PbGe<sub>3</sub> in #156 | DFT-PBEsol | density of states N(E) averaged over approximately E<sub>F</sub> ± 0.4 eV: 0.208 states/eV per atom
α-cristobalite GeO2 in P41212 | DFT-r2SCAN | density: 3.948 g/cc | average nearest-neighbour interatomic distance: 1.749 Å | lattice parameter a: 4.980 Å | cell parameter along the c axis: 7.099 Å | shortest interatomic distance involving Ge: 1.749 Å [observed: a = 4.99, c = 7.06 Å (α-cristobalite type); GeO2 (amorphous): density = 3.65 g/cm³ (293 K)]
ordered Sn<sub>0.5</sub>Ge<sub>0.5</sub>O<sub>2</sub> in #65 | DFT-PBE | orientationally averaged effective hole mass (harmonic average): 1.418 m0
TiSiC<sub>2</sub> in #160, uniaxially strained by -0.8% along [0001] | PET-OMAD-S (machine-learned potential) (remark: without LO-TO splitting) | highest optical phonon frequency at Γ: 750 cm^-1